| Compound | Space group | Case | Method | Remark | Result |
|---|---|---|---|---|---|
| β-silicon nitride | - | Mg(Si) center, charge -1, spin 1/2, about Cs symmetry, nucleus: Si with 4 N at 1.72 to 1.74 Å, 1.74 Å from the atom with the most spin, mean of 2 alike | DD-PBE0 on HSE06 geometries | the isotropic part lacks core polarization | isotropic ²⁹Si hyperfine coupling a 28.5 MHz; axial ²⁹Si hyperfine coupling b (A∥ = a + 2b) 0.34 MHz |
| reduced-density amorphous InGaZnO4 (ρ = 4.75 g cm⁻³) | - | O atom (bonded to 2 Ga and 1 Zn; 3.98 Å from the defect) at an O vacancy holding one H (charge -1; as H on metal; the missing O was bonded to 2 In and 1 Ga; nearest metals Ga at 1.8 Å, In at 2.2 Å, Zn at 2.7 Å, Ga at 3.0 Å and In at 3.2 Å) | r²SCAN | not checked against measurements; a learned potential made the glass; it may ionize in a larger cell; metals trap two of the electrons, and in HSE06 such forms are almost never as stable as charge +1; without the cell's charged background, about 0.2 eV higher per unit of positive charge; with the core hole its sign may differ | initial-state O 1s binding-energy shift (relative to its element's mean in the defect-free film) 0.22 eV; initial-state O 1s binding-energy shift (relative to the same atom without the defect) 0.08 eV |
| In-Ga-Zn oxide (amorphous, 2:2:1 metal atomic ratio) | - | metal atom (of those within 4 Å) whose 1s level changes most at interstitial H (charge +1) | LAK on r2SCAN geometries | such values missed their lab check, which had only other elements; a learned potential made the glass; some sites include a lasting rearrangement of the glass | size of the quadrupole coupling C_Q of ¹¹⁵In (mean over 11 sites where that is In) 240 MHz; size of the quadrupole coupling C_Q of ¹¹⁵In (lowest of 11 sites where that is In) 110 MHz; size of the quadrupole coupling C_Q of ¹¹⁵In (highest of 11 sites where that is In) 370 MHz; scatter (1σ) of the size of the quadrupole coupling C_Q of ¹¹⁵In (over 11 sites where that is In) 94 MHz; size of the quadrupole coupling C_Q of ¹¹⁵In (mean over the 7 sites where it's bonded to 5 O) 246 MHz; size of the quadrupole coupling C_Q of ¹¹⁵In (mean over the 4 sites where it's bonded to 6 O) 230 MHz |
| anatase TiO2/ZrO2 (001) superlattice | - | 2/2 cation-plane stacking, zero stress, P21/m, ideal anatase axes a ≤ b | PBEsol on r2SCAN+rVV10 geometries | not checked against measurements | mean Born effective charge of Zr along a 5.31 e; mean Born effective charge of Zr along b 5.32 e; mean Born effective charge of Zr along c 5.48 e; mean Born effective charge of Ti along a 6.20 e; mean Born effective charge of Ti along b 5.69 e; mean Born effective charge of Ti along c 5.02 e |
| Bi4/H-Si(111), with one H on every top Si atom | - | most stable configuration found, no reaction with the surface | HSE06+D3(BJ)//r2SCAN+rVV10 | the same calculation in r2SCAN+rVV10 missed its lab check; rests on an intact structure that is metastable against reacting with the surface | binding energy per atom against isolated adatoms (positive if bound) 1.93 eV |
| amorphous In-Ga-Zn oxide (In:Ga:Zn = 5:1:6) | - | Zn atom (bonded to 4 O at 1.90 to 2.01 Å) (the lower in coupling of 2 such), defect-free, quenched sample 4 | LAK on r2SCAN geometries | such values missed their lab check; a learned potential made the glass; the sign means little, as η is near 1 | quadrupole coupling C_Q of ⁶⁷Zn 21.3 MHz |
| TiN (100), bare | - | reaction [CH3O]* + Ru(tmm)(CO)3 → [CH3O]Ru(tmm)(CO)2* + CO (Ru(tmm)(CO)3 = tricarbonyl(trimethylenemethane)ruthenium) at a full inhibitor layer of trimethoxy(propyl)silane (bound by Si(nPr)(OMe)3 → SiC5H13O2* + CH3O*; 1.7 per nm²), 1.78 nm² supercell, gas pressure 10 Pa | transition-state theory on optB88-vdW//r2SCAN+rVV10 | not checked against measurements; from a constrained structure, not a true saddle; its electronic state is in doubt; the constraint may raise the top; the separated products may be too high; with estimated vibrations | log10 of the net rate per site in s⁻¹, ignoring competing reactions (150 °C) -21.6; log10 of the net rate per site in s⁻¹, ignoring competing reactions (250 °C) -17.6; log10 of the net rate per site in s⁻¹, ignoring competing reactions (350 °C) -14.8 |
| CoSi2 | Fm-3m | Co-Si divacancy | RPBE | not checked against measurements | binding energy (positive if they attract) (Si vacancy and Co vacancy) 0.13 eV |
| the reaction SiH3I* → SiH3* + I* on Si-terminated MnP-type RhSi(011) (axes b < a < c) | - | - | harmonic transition-state theory on rev-vdW-DF2 | this method missed its lab check on barriers; a pose with a barely broken bond is lower; no saddle was found on the path | log10 of the forward rate constant in s⁻¹ (200 °C) 10.8; log10 of the forward rate constant in s⁻¹ (300 °C) 11.5; log10 of the forward rate constant in s⁻¹ (400 °C) 12.0 |
| In-Ga-Zn oxide (amorphous, 1:1:4 metal atomic ratio) | - | Zn atom (bonded to 5 O; 3.97 Å from the defect) at interstitial H (charge +1; as a hydroxyl; nearest metals Ga at 2.5 Å, Zn at 2.5 Å, Zn at 2.6 Å, Zn at 2.7 Å and In at 2.8 Å) | HSE06 on r2SCAN geometries | such values missed their lab check; a learned potential made the glass | quadrupole coupling C_Q of ⁶⁷Zn -7.7 MHz |
| CHCHCHCHCH adsorbed on I-precovered Rh(111) with 3.0 I atoms per nm² | - | 1.01 nm² surface supercell | rev-vdW-DF2 | - | net Bader charge on the adsorbate -0.44 e; work function change on adsorption -0.33 eV; highest harmonic wavenumber of the adsorbate 3050 cm-1 |
| NiAl (CsCl prototype), Σ5 (310)[001] symmetric tilt GB, Ta on Ni site | - | 1 solute atom per 0.78 nm² | GGA-PBEsol | not checked against measurements | segregation energy from a substitutional site in bulk NiAl (negative if bound) (most stable site) -2.02 eV |
| gaseous BCl(NEtMe) | - | name: chloro(ethylmethylamido)boron | ωB97M-V without VV10//ωB97X-D3(BJ) | not checked against measurements | mean static electronic polarizability 11.8 Å³ |
| (O2)_i in amorphous In–Ga–Zn–O (In:Ga:Zn = 1:4:1) | - | void-adjacent site where it sits as triplet O2 in charge state 0, neither O bonded to a metal | r²SCAN | a learned potential made the glass; not checked against measurements, and a related check on crystals missed; one site in one model | effective correlation energy U 0.19 eV |
| Hf0.5Zr0.5O2:La (Pca2₁, 6.25% cation-site substitution, 1.56% of O sites vacant for charge balance) | - | polar-phase (111) in-plane lattice, ε∥ = -1%, this phase in its lowest-energy epitaxial orientation, single quasirandom Hf15Zr15La2O63 supercell | HSE06 on r2SCAN+rVV10 geometries | not checked against measurements | calculated band gap (counting any defect levels) 5.0 eV |
| elementary step CCHCH2CC* + * → CCHCHCC* + H* on Ru(0001) | - | - | rev-vdW-DF2 | this method missed its lab check | activation barrier from the adsorbed reactant 0.80 eV |
| amorphous HfO2 surface with an OH density of 6.7 nm⁻² | - | reaction O-H* + HfCp(NMe2)3 → O-Hf(C5H5)(NMe2)2* + HNMe2 (HfCp(NMe2)3 = (cyclopentadienyl)tris(dimethylamido)hafnium) at a full inhibitor layer of methanethiol (bound by MeSH + OH* → CH3S* + H2O; 3.3 per nm²), less one molecule per cell,, 1.19 nm² supercell, gas pressure 10 Pa | transition-state theory on HSE06-D3(BJ)//r2SCAN+rVV10 | not checked against measurements; one patch of a glass that a learned potential made; with estimated vibrations | Arrhenius activation energy of the reaction from the adsorbed state (250 °C) 0.54 eV; log10 of the rate constant of the reaction from the adsorbed state in s⁻¹ (250 °C) 5.2; log10 of the reaction probability per collision (250 °C) -0.6 |
| rock-salt Al0.67Sc0.33N doped with 2.08 at.% B (cation basis) | - | unstressed, disorder represented by a single Al31Sc16BN48 quasirandom cell | LDA | the same calculation in r2SCAN+rVV10 missed its lab check | energy relative to the wurtzite phase 17.0 meV per formula unit |
| gaseous SiMe(CF3) | - | name: methyl(trifluoromethyl)silicon | B2GP-PLYP-D3(BJ)//ωB97X-D3(BJ) | - | adiabatic electron affinity 1.35 eV |
| stepped (000-1) surface of 4H-SiC (bilayer step height), all other surface sites capped by H | - | reaction H2O(g) → OH* + H* (dissociative adsorption; OH goes to the Si atom and H to the C atom) at an atom of a step's edge and the lower terrace's nearest (bare Si and bare C), surface cell area 2.62 nm² | r2SCAN+rVV10 | this method missed its lab check on barriers; no saddle was found | activation barrier (from the start of the path) 0.00 eV |
| clean RuAl(110) slab | - | O atom (bonded to N) of intact adsorbed NO, coverage 1.00 × 10¹⁴ cm⁻² | RPBE ΔSCF on r2SCAN+rVV10 geometries | not checked against measurements; at best metastable, as a reacted form is lower | core-level O 1s binding-energy shift (relative to O bonded to 2 H in gaseous H2O, after adding the adsorbate-free surface's work function) -3.08 eV |
| single K atom on freestanding pristine monolayer InSe | - | at its landing site | r2SCAN+rVV10 | - | Bader charge of K 0.88 e; shortest K-Se distance 3.24 Å |
| indium interstitial in amorphous W2N | - | optimized from starting points in the largest free-volume pockets, avg. over sites | PBEsol on r2SCAN geometries | the same calculation in r2SCAN missed its lab check; a learned potential made the glass; other atoms move most in some hops; the glass settled further at some sites; single hops understate the barrier to diffusion | barrier of the easiest single hop 2.72 eV; solution energy at the easiest hop's saddle (against bulk In) 3.62 eV |
| Ti substituting for Cu at the (101)[010] symmetric tilt grain boundary in θ-CuAl2 | - | 1.08 solute atoms per nm² | LAK + Landauer transport | the same calculation in r2SCAN missed its lab check on pure metals' clean boundaries; a lower structure of the clean boundary exists; may not be converged | specific resistance added to the clean boundary's 0.202 fΩ m²; specific resistance 0.879 fΩ m²; mean electron reflection probability 45.7 %; Landauer conductance per area 0.5200 ×10¹⁵ S/m² |